We ran TPSS on L11 PtCu (No. 166) (at 3 GPa) and found that its density of states within about 0.2 eV of the Fermi energy is 0.414 states/eV per atom and its average band velocity magnitude at E$_F$ is 7.614 10⁵ m/s.
We ran DFT (PBEsol) on dhcp Pd (under uniaxial strain of +1.6% in the [11$\bar{2}$0] direction, other dimensions fixed) and found that its density of states within about 0.2 eV of the Fermi energy is 2.201 states/eV per atom, its average band velocity magnitude at E$_F$ is 2.332 10⁵ m/s, its energy difference ΔE with respect to the unstrained lattice is 3.188 meV atom⁻¹ and its uniaxial stress (+ tensile, − compressive) is 3.977 GPa.
We ran OFR2 on the zirconium titanium carbide ZrTi$_2$C (No. 65) and found that its density of states within about 0.2 eV of the Fermi energy is 0.837 states/eV per atom and its average band velocity magnitude at E$_F$ is 2.834 10⁵ m/s.
When La2Y2PSbBi2 (P2/m) (+1.2% biaxial strain in the (100) plane) is calculated with hybrid DFT (HSE06), the density of states within about 0.2 eV of the Fermi energy is 0.088 states/eV per atom, the energy difference ΔE with respect to the unstrained lattice is 2.785 meV atom⁻¹ and the average in-plane stress (tensile positive) is 1.157 GPa.